Simulation summary

K<sub>2</sub>HF in No. 123 was studied in GW (G0W0@PBE), where its theoretical band gap equals 6.92 eV.
Co<sub>3</sub>Cu<sub>3</sub>O<sub>8</sub> in No. 166 was studied in PBEsol, where its theoretical band gap equals 0.00 eV.